Crystal  Symmetry  System  Theory  Remark  Result
orthorhombic ordered Ba0.5Sr0.5Hf0.5Ti0.5O3  Pmmm, no. 47  -  optB88-vdW  doubtful: it includes the strain energy of another functional's geometry  energy relative to the P42/mmc ordering -2.306 meV atom⁻¹
monoclinic ordered Sn0.25Si0.75  P2_1/m, no. 11  -  PBEsol  -  calculated Eg 0.00 eV
orthorhombic Cs2AgTaS4  Fddd, no. 70  -  r²SCAN  doubtful  electron band mass 3.35 m0
hexagonal HfSiC2  P6_3mc, no. 186  -1.6% biaxial strain in the (0001) plane  PBEsol  -  softest optical mode frequency at q = 0 (negative if unstable) 32.88 1/cm
InHF2  P4/mmm  +1.5% biaxial strain in the (001) plane  PBE  without LO-TO splitting  highest optical phonon frequency at Γ 1740 1/cm
half-Heusler MgAuSn  -  -  PBEsol  -  N(E) within ~0.2 eV of EF 0.338 states/eV per atom; mean Fermi velocity ⟨vF⟩ 10.13 10⁵ m/s; GH 30.64 GPa; VRH-averaged elastic modulus E 81.31 GPa; elastic constant C11 111.8 GPa; elastic constant C12 61.53 GPa
α-quartz SiO2  P3221  -  non-SCC DFTB (tight binding)  -  ΔE relative to P21 -6.42 meV atom⁻¹
cubic CuIn4GaS8  F-43m, no. 216  -  PET-OMAD-S (machine-learned potential)  -  E_f -0.58 eV atom⁻¹
tetragonal Hf2Cd  I4/mmm, no. 139  on the lattice of Ti2Cd  PBE  -  calculated Eg 0.00 eV
monoclinic Sn2Pb3SSe4  Cm, no. 8  -  SCAN  doubtful: it includes the strain energy of another functional's geometry  E_f -0.49 eV atom⁻¹
MoO3  -  two-dimensional (2D) nanosheet, -0.75% biaxial strain in its plane  PBEsol  -  ionization energy 8.42 eV
orthorhombic Hf2WN3  Immm, no. 71  at 12 GPa  LDA  -  N(E) within ~0.2 eV of EF 0.327 states/eV per atom
CrFe2As6  P2/m  -  PBE  -  magnetization M 0.22 μB per atom
R-Nb2O5  -  +1.5% uniaxial strain along [010]  SevenNet-l3i5 (machine-learned potential)  -  energy difference ΔE with respect to the unstrained lattice 1.941 meV atom⁻¹; longitudinal stress in uniaxial tension (+) or compression (−) 2.860 GPa
rhombohedral ordered Cd0.5Zn0.5SnO3  R3, no. 146  +0.75% uniaxial strain along [0001]  MACE-MPA-0 (machine-learned potential)  -  volume per atom 12.7 Å3/atom
tetragonal ordered W0.5Mo0.5Se3  P4mm, no. 99  -  PBEsol  -  density 4.744 g/cc; ⟨dNN⟩ 2.335 Å; a 6.617 Å; c-axis lattice parameter 6.025 Å; average first-shell bond length around the Se site 2.390 Å